Computed values

| Crystal | Space group | System | Method | Remark | Result |
|---|---|---|---|---|---|
| Zr4N | Cmce | silicon interstitial defect | r²SCAN | - | interstitial silicon binding energy 0.05 eV; partial atomic volume of a single added Si atom 20.1 Å³; net cell magnetic moment change ΔM for one added Si atom 0.00 Bohr magnetons |
| miassite (Rh17S15) | - | silicon interstitial defect | r²SCAN | - | interstitial silicon binding energy 1.65 eV; partial atomic volume of a single added Si atom 9.6 Å³; net cell magnetic moment change ΔM for one added Si atom 0.00 Bohr magnetons |
| NaMg4P3 | R-3m | silicon interstitial defect | r²SCAN | with the framework broken | interstitial silicon binding energy -2.88 eV |
| Sc2O3 | R-3c | silicon interstitial defect | r²SCAN | may include the filling of a band, with the framework broken | interstitial silicon binding energy -5.65 eV |